the reaction Ru(C2H5)Cp(CO)2* → Ru(C2H5)Cp(CO)* + CO* on Ru(10-15) precovered with 8.9 O per nm², 1.69 nm² cell by harmonic transition-state theory on RPBE//rev-vdW-DF2 (remark: the layer rearranges into a higher form than its reference, and a lower one may exist; the layer has a lower arrangement that the search missed; the barrier may be too high, as the path starts above the reactants' lowest state; the search may have missed a lower arrangement of the layer; may be too fast, as any rise to the separated fragments isn't counted) -> log10 of the rate constant of the forward reaction in s⁻¹ at 200 °C 6.0, log10 of the rate constant of the forward reaction in s⁻¹ at 300 °C 7.1, log10 of the rate constant of the forward reaction in s⁻¹ at 400 °C 8.0
(2×1)-reconstructed Si(100) surface with one Si–OH and one Si–H per dimer, all Si–OH on the same side of the row, C atom (in C12H31MoN4; bonded to 3 H and C; one of 6 alike) of reacted Mo(NtBu)2(NMe2)2 (turned into C12H31MoN4 (with H from the slab, on O)), coverage 0.42 per nm² by HSE06 ΔSCF on r2SCAN+rVV10 geometries (remark: not checked against measurements; the surface is metastable, as it has a lower form; other products may be lower) -> core-level C 1s binding-energy shift (relative to C bonded to 3 H and C in gaseous Mo(NtBu)2(NMe2)2) -0.23 eV
fluorinated bixbyite In2O3(111), with 3.4 F per nm², ligand transfer F* + SiCl2(CH3)2 → Cl* + SiFCl(CH3)2, which hands Cl to a top In atom (originally bonded to 3 O and 3 F), 1.78 nm² cell by r2SCAN+rVV10 (remark: this method missed its lab check on barriers; the reagent may bind far more strongly at the surface's O) -> barrier height measured from the adsorbed state 0.78 eV
OH-covered monoclinic HfO2(-111) (2.3 terminal OH nm⁻², 2.3 bridging OH nm⁻²), band of the Hf-O stretch of OH bonded to Hf and Zr (one mode per cell) at the reacting site after the step O-H* + ZrCl4 → O-ZrCl3* + HCl, 1.3 nm² cell by DFT-PBEsol (remark: not checked against measurements; the product may have lower forms; less sure, as it couples to atoms that were held) -> I_IR per cell (E ⊥ surface) 3.9 km/mol
a-Ga-Zn-O (cation ratio Ga:Zn = 1:1), O atom (of a hydroxyl; neighbours Ga at 1.93 Å (which has 5 O), Zn at 1.98 Å (4 O), Zn at 2.31 Å (5 O); H at 0.972 Å; 0.97 Å from the defect) at interstitial H (charge -1; as a hydroxyl; nearest metals Zn at 2.4 Å, Ga at 2.4 Å, Zn at 2.4 Å, Zn at 2.6 Å and Ga at 3.2 Å) by HSE06 on r2SCAN geometries (remark: such values missed their lab check; a learned potential made the glass; metals trap two of the electrons; includes a lasting rearrangement of the glass) -> ¹⁷O quadrupole coupling C_Q (eQV_zz/h) -6.53 MHz, EFG tensor asymmetry 0.33
HCHO* → HCO* + H* on acac-precovered Ir(111) (3.1 acac/nm²), 1.61 nm² cell, acac: acetylacetonate by r2SCAN+rVV10//rev-vdW-DF2 (remark: the same calculation in rev-vdW-DF2 missed its lab check on clean surfaces' barriers; the layer rearranges into a lower form than its reference; the layer has a lower arrangement that the search missed; the layer rearranges into a higher form than its reference, and a lower one may exist; the search may have missed a lower arrangement of the layer; the saddle is mainly another motion than the bond's breaking) -> activation energy of the reverse reaction from the separately adsorbed products 0.57 eV
zinc-blende Ge0.5Si0.5, Au replacing Si (Au_Si), ordered model, charge +1, no free-carrier scattering by PBEsol (partly with r2SCAN force constants) + T-matrix and Boltzmann transport (remark: the same calculation in r2SCAN missed its lab check on dopants that give free carriers; rough, as its electronic state depends on the k-points; the real, disordered material conducts heat much less well; the force constants are rough) -> κ_lat(300 K) at a defect concentration of 1×10¹⁷ cm⁻³ 104 W/(m·K), κ_L at 300 K with 1 × 10¹⁸ defects/cm³ 84.0 W/(m·K), lattice thermal conductivity κ_l (300 K, 1e19 defects/cm³) 51.1 W/(m·K), κ_latt(300 K) at a defect concentration of 1×10²⁰ cm⁻³ 18.4 W/(m·K)
OH⁻/N(CH3)4⁺ attack on the Si–N bond of Si(OSiH3)(NH2)2–NHSiH3 (SiON cluster model) in water, 3 further explicit waters, etchant at 1 mol/L, its parts already together, associative path by ωB97M-V/C-PCM//B3LYP-D4 (remark: this method missed its lab check; the change with temperature is unreliable; probably overstates the barrier, as another protonated group would leave first; ωB97M-V's Si-N barriers are far below those from measured etch rates) -> decadic logarithm of the Eyring–Polanyi rate per bond in s⁻¹ at 80 °C with the pre-formed etchant complex at 1 mol dm⁻³ 2.6
perovskite CaTiO3:Sr,Zr (1 Sr_Ca + 1 Zr_Ti per 8 f.u.), one quasi-random cell, stress-free, space group P1, pseudocubic axes a ≤ b ≤ c by DFT-PBEsol (remark: the same calculation in r2SCAN+rVV10 missed its lab check; the perovskite cell's tilts and polarity may come from its cation order; the cell is polar, so this may be a frozen ferroelectric's response) -> soft-mode wavenumber along a 81 1/cm, b-axis soft-mode frequency 88 1/cm, soft-mode frequency along the c axis 81 1/cm, fraction of the a-axis ionic permittivity due to the soft mode 0.12, fractional soft-mode contribution to ε_ion along b 0.12, soft-mode dielectric strength normalised to the sum over all polar phonons (E ∥ c) 0.15
FLi in Fm-3m, (111) cleavage, cut between atomic planes 1.15 Å apart, with Li outermost on one side and F on the other by PBEsol on rescaled r2SCAN geometries (remark: not checked against measurements; may be of another magnetic state; a lower structure may be missing; may depend on the slab's thickness) -> Griffith work of fracture after relaxation in a 1×1 in-plane cell (both fracture surfaces together) 8.67 J/m2
gas-phase dissociative electron attachment e⁻ + Zr(NH2)3(NMe2) → Zr(NH2)3⁻ + NMe2 by CCSD(T)//ωB97X-D3(BJ) (remark: not checked against measurements) -> 0 K thermochemical limit for the reaction 3.52 eV
rutile O2Ti, Al-H pair (Al_Ti–H_i), charge +1, spin 1/2, about C1 symmetry, nucleus: O with 2 Ti at 1.85 to 2.06 Å and 1 Al at 1.95 Å, 2.68 Å from the atom with the most spin by DD-PBE0 on HSE06 geometries (remark: the sign means little, as η is near 1) -> ¹⁷O nuclear quadrupole coupling e²Qq/h -1.83 MHz
a-GeSe2, one Kr atom, at one cell's bottleneck, centred 2.55 Å from the nearest atom of the undisturbed glass, closest contact Kr to Se 3.06 Å by r2SCAN on r2SCAN+rVV10 geometries (remark: not checked against measurements; a learned potential made the glass) -> bottleneck energy of the easiest permeation path through the glass, relative to the permeant in vacuum 1.22 eV, energy barrier for diffusion along the easiest path through the glass (highest point minus lowest-energy site) 1.23 eV
SiH2I2 adsorbed on Si-terminated MnP-type RhSi(011) (axes b < a < c) precovered with 8.2 I per nm², 1.58 nm² cell by optB88-vdW//rev-vdW-DF2 (remark: the same calculation in rev-vdW-DF2 missed its lab check on clean surfaces) -> adsorption energy E_ads (negative = bound) -0.67 eV
4H-CSi in P63mc, B-F pair (B_C–F_i), 4H polytype, charge +1, Cs symmetry, local vibrational mode: the 2nd highest of 2, in a phonon gap by HSE06 at r2SCAN's lattice (remark: its lab check passed, but had no case like this) -> vibrational frequency in the harmonic approximation 674 1/cm
amorphous In-Ga-Zn oxide (In:Ga:Zn = 10:1:1), O atom (bonded to 4 In; 2.92 Å from the defect) at an O vacancy holding one H (charge +1; as H on metal; the missing O was bonded to 3 In and 1 Ga; nearest metals Ga at 1.9 Å, In at 2.3 Å, In at 2.5 Å, In at 2.8 Å and In at 3.5 Å) by HSE06 on r2SCAN geometries (remark: such values missed their lab check; a learned potential made the glass) -> ¹⁷O quadrupole coupling C_Q (eQV_zz/h) 2.47 MHz
cubic O3Y2, Ge-Ge pair (Ge_Y–Ge_Y), charge -1, spin 1/2, on the Y site with 6 O at a mean 2.28 Å and the Y site with 6 O at a mean 2.28 Å, about C1 symmetry by DFT-HSE06 (remark: this charge is never the stable one) -> integrated spin density summed over all Ge sites 0.50 electrons, integrated spin density summed over all O sites 0.48 electrons, integrated spin density summed over all Y sites 0.02 electrons
threefold-coordinated N with a dangling bond (bonded to three Ga) near SiO2/Al0.25Ga0.75N interfaces on polar Al0.25Ga0.75N faces, 1.0 Å into the Al0.25Ga0.75N from interface 2, the N face, (000-1), of Al0.25Ga0.75N against SiO2, total charge 0, reaction: N-H + H′2 → N-H′ + HH′ by RPBE + transition-state theory with a kT/h prefactor (remark: one path at one site in one model; not checked against measurements) -> order of magnitude, log10(k/s⁻¹), of the forward rate with zero-point vibrational energy correction at 125 °C -32.3, order of magnitude, log10(k/s⁻¹), of the forward rate with zero-point vibrational energy correction at 400 °C -13.6, decadic logarithm of the ZPVE-corrected rate constant of the reverse reaction in s⁻¹ at 125 °C -32.3, decadic logarithm of the ZPVE-corrected rate constant of the reverse reaction in s⁻¹ at 400 °C -13.6
MoP in P-6m2, vacancy-mediated Ag diffusion, on Mo's site, paired with a vacancy of Mo, rich limits set by the pure elements or spontaneous vacancies, ignoring other compounds by PBEsol on r2SCAN geometries (remark: the same calculation in r2SCAN missed its lab check; a structure wasn't relaxed in its final electronic state; diffusion in real samples may be far faster) -> Mo-rich activation energy for diffusion via equilibrium vacancies 6.26 eV, P-rich activation energy for diffusion via equilibrium vacancies 4.73 eV
diamond-cubic Ge in Fd-3m, Bi on Ge's site next to C on Ge's site, net spin 1 μB at charge 0 and 0 μB at charge -1 by HISS (remark: such barriers missed their lab check, and real ones can be far lower) -> Marcus barrier for electron capture in charge state 0 0.00 eV, Marcus hole-capture barrier, q = -1 1.09 eV
Cl-substituted α-MoO3(010) (initially bare, 3.1 O replaced per nm², 2 Cl per replaced O), reaction O(surface) + Cl2(g) → 2 Cl(surface) + 1/2 O2(g), 1.29 nm² cell by rev-vdW-DF2//r2SCAN+rVV10 (remark: not checked against measurements; a rebuilt layer, which a real surface needn't reach; the slab may be too thin) -> mean differential reaction energy over the range from zero to this coverage 0.67 eV
gaseous SiF2, name: silicon difluoride by binary-encounter-Bethe (BEB) theory on G0W0 levels//ωB97X-D3(BJ) (remark: not checked against measurements) -> 100 eV total electron ionisation (EI) cross-section 5.04 Å², 200 eV total electron ionisation (EI) cross-section 4.38 Å², 500 eV total electron ionisation (EI) cross-section 2.79 Å², 1000 eV total electron ionisation (EI) cross-section 1.75 Å²
CV in Fm-3m, (110)-oriented surface, 16.1 Å slab, with a stepped cut in a cell of 4.14 × 5.86 Å, for the C atom 1.38 Å below the outermost atom by DFT-r2SCAN (remark: r2SCAN probably overstates the clean faces' magnetism; the slab has begun to turn into another phase) -> net Bader charge -1.48 e, minimum C-V distance 1.868 angstrom
Ti(C2H5)F3 + Zn(C2H5)2 → Ti(C2H5)2F2 + Zn(C2H5)F (gas-phase ligand exchange) by collision-limit rate theory on ωB97M-V//ωB97X-D3(BJ) (remark: not checked against measurements; no saddle was found, and the real rate may be far lower) -> log10 of the upper-bound bimolecular rate constant in cm³/(molecule·s) at 100 °C (high-pressure limit) -22.2, log10 of the upper-bound bimolecular rate constant in cm³/(molecule·s) at 200 °C (high-pressure limit) -19.5, log10 of the upper-bound bimolecular rate constant in cm³/(molecule·s) at 300 °C (high-pressure limit) -17.7, log10 of the upper-bound bimolecular rate constant in cm³/(molecule·s) at 400 °C (high-pressure limit) -16.5